First-principles data

compound  symmetry  system  method  remark  defect formation enthalpy ΔHf [eV]
In8Te4Se3S  P3m1, #156  neutral S self-interstitial, supercell size: 48 atoms, reference: pure elements  rVV10  -  -0.17
Ba3Ir4In4  I-42m, #121  neutral Ir on the In site, supercell size: 33 atoms, reference: pure elements  r²SCAN+SOC  doubtful: it includes the strain energy of another functional's geometry  1.05
Si4GeSn3  Pmm2, #25  neutral Si vacancy (site 3 of 3), supercell size: 32 atoms, reference: pure elements  vdW-DF3-opt1  doubtful: it includes the strain energy of another functional's geometry  1.43
SrYCr2O8  I-4m2, #119  neutral Cr vacancy (site 1 of 2), supercell size: 36 atoms, reference: pure elements  LDA  doubtful: it includes the strain energy of another functional's geometry  12.54
RhAuCuZn  F-43m  neutral Rh vacancy, 32-atom cell, from the pure elements  r2SCAN  -  0.80
Pb3SnS4  Pm, #6  neutral S vacancy (site 3 of 4), supercell size: 32 atoms, reference: pure elements  HSE06  doubtful: it includes the strain energy of another functional's geometry  2.07
Zr3TiAs4  P3m1, #156  neutral As vacancy (site 1 of 4), supercell size: 32 atoms, reference: pure elements  mBEEF  doubtful: it includes the strain energy of another functional's geometry  3.52
La5InTe4  I4/m  neutral Te vacancy, 30-atom cell, from the pure elements  MACE-MPA-0 (machine-learned potential)  -  4.11
stillwellite-type strontium borophosphate  -  neutral interstitial He atom, supercell size: 24 atoms, reference: pure elements  MS2  doubtful: it includes the strain energy of another functional's geometry  0.86
Zn8SeTe7  P3m1, #156  neutral Te vacancy (site 4 of 7), supercell size: 48 atoms, reference: pure elements  LDA  doubtful: it includes the strain energy of another functional's geometry  3.28
SrYO  P-1, #2  neutral Sr vacancy (12-fold site), supercell size: 36 atoms, reference: pure elements  r2SCAN  -  1.08
Sc2Ni3Si  P6_3/mmc, #194  neutral Ni vacancy, supercell size: 36 atoms, reference: pure elements  LDA  doubtful: it includes the strain energy of another functional's geometry  2.71
AgAlGeS4  I-4, #82  neutral Ge vacancy, supercell size: 35 atoms, reference: pure elements  PBEsol  -  2.95
NbRu5NiAl5  I-4m2, #119  neutral Al vacancy (site 1 of 3), supercell size: 24 atoms, reference: pure elements  PBEsol  -  4.89
Ba2HfS4  P2_1/m, #11  neutral S vacancy (site 3 of 3), supercell size: 28 atoms, reference: pure elements  PBEsol  -  4.14
TiSn3S6Se2  R-3m  neutral S vacancy, 24-atom cell, from the pure elements  PBEsol  -  0.95
Cd6S5Se  C2, #5  neutral Cd vacancy (site 2 of 3), supercell size: 36 atoms, reference: pure elements  HSE06  doubtful: it includes the strain energy of another functional's geometry  5.34
PtAu3Ag4  P-1, #2  neutral Pt vacancy, supercell size: 32 atoms, reference: pure elements  GAM  doubtful: it includes the strain energy of another functional's geometry  1.01
SnSi7C2  Cm, #8  neutral Si vacancy (site 6 of 7), supercell size: 30 atoms, reference: pure elements  PET-OMat-S (machine-learned potential)  -  2.51
CdGa5Al5O16  Cm  neutral O vacancy (site 1 of 12), 27-atom cell, from the pure elements  TM  doubtful: it includes the strain energy of another functional's geometry  3.72
InAl5P4As2  Pm, #6  neutral P vacancy (site 3 of 4), supercell size: 24 atoms, reference: pure elements  LDA  doubtful: it includes the strain energy of another functional's geometry  2.92
CuSO4  -  neutral Cu vacancy in a sheet, 24-atom cell, from the pure elements  WC  doubtful: it includes the strain energy of another functional's geometry  1.11
RbGeVCl6  P312, #149  neutral Cl self-interstitial, supercell size: 27 atoms, reference: pure elements  HSE06  -  -0.01
ZrAgAl  P31m, #157  neutral Ag vacancy (next to 6 Al and 3 Zr), supercell size: 27 atoms, reference: pure elements  r²SCAN+SOC  doubtful: it includes the strain energy of another functional's geometry  0.98